DFT results

| Compound | Symmetry | System | Functional | Electrons' deformation potential [eV] |
|---|---|---|---|---|
| sulvanite Cu3TaS4 | - | temperature: 300, bands: hse06, carriers: electrons, doping: 19 | strained cells' levels (r2SCAN, without spin-orbit coupling) | 2.7 |
| rhombohedral SnSe2 | R-3m | temperature: 300, bands: hse06, carriers: electrons, doping: 19 | strained cells' levels (r2SCAN, without spin-orbit coupling) | 2.2 |
| 2H-PbI2 | - | temperature: 300, bands: hse06, carriers: electrons, doping: 19 | strained cells' levels (r2SCAN, without spin-orbit coupling) | 2.9 |
| Ba2AsI | R-3m | - | strained cells' levels (r2SCAN, without spin-orbit coupling) | 3.4 |